crystal, system, theory, remark, "E_form, charge state +1 [eV]", "E_form, charge state -1 [eV]"
Cl on O's site in amorphous In-Ga-Zn oxide (In:Ga:Zn = 2:2:1), "at an O site originally bonded to In at 2.04 Å, In at 2.06 Å, In at 2.07 Å, Fermi level at the conduction band minimum, against ½Cl2 and ½O2", r2SCAN meta-GGA, a learned potential made the glass; not checked against measurements; one site in one model, 2.36, 4.31